Simulation summary

PBEsol run on InAl2P2Sb (P3m1) finished: θD from the mean sound velocity = 291.7 K
PBEsol run on SrCF (C2/m, monoclinic) (remark: without LO-TO splitting) finished: highest optical phonon frequency at Γ = 1889 cm⁻¹
HSE06 run on Ba₂MgCd₃Sb₄ (C222, orthorhombic) finished: atomic volume = 31.0 Å3/atom
r2SCAN run on Mg₃Al₂Se₆ (R3, rhombohedral) finished: atomic volume = 26.5 Å3/atom
PET-MAD-S 1.6 (machine-learned potential) run on MgSiPAs (I2₁2₁2₁, orthorhombic) finished: atomic volume = 22.2 Å3/atom
PET-MAD-S 1.6 (machine-learned potential) run on Al₅P₂AsN₂ (I-4m2, tetragonal) finished: atomic volume = 16.1 Å3/atom
r2SCAN run on Cd₄SSe₂Te (R3m, rhombohedral), using the Hg₄SSe₂Te cell parameters finished: lowest zone-center optical phonon frequency (negative if imaginary) = 26.20 cm⁻¹
PBEsol run on Ni₈N (Fm-3m, cubic) (remark: without LO-TO splitting) finished: highest optical phonon frequency at Γ = 619 cm⁻¹
r2SCAN run on PdAgC2 (R-3m) finished: electronic density of states near the Fermi level (within about 0.2 eV) = 0.467 states/eV per atom, mean magnitude of the group velocity on the Fermi surface = 3.874 10⁵ m/s, isotropically averaged Drude plasma energy = 4.297 eV, ab-plane unscreened plasma frequency = 4.621 eV, Drude plasma energy ħω_p along the c axis = 3.563 eV, mean ρ0 × λ over crystal directions = 12.96 10⁻¹⁶ Ω m²
PBEsol run on Rh2ZnAl (Fm-3m), +2% uniaxial strain along [001], other dimensions held finished: lowest zone-center optical phonon frequency (negative if imaginary) = 182.9 cm⁻¹
MACE-MPA-0 (machine-learned potential) run on SrCoO₂ (P3₁21, trigonal) finished: atomic volume = 15.5 Å3/atom
r2SCAN run on LaZnPO (R-3m, rhombohedral), -4.5% uniaxial deformation along [11-20] finished: computed VBM–CBM gap = 1.24 eV; vs observed: unstrained LaZnPO (P4/nmm): band gap 1.5 eV (approximate)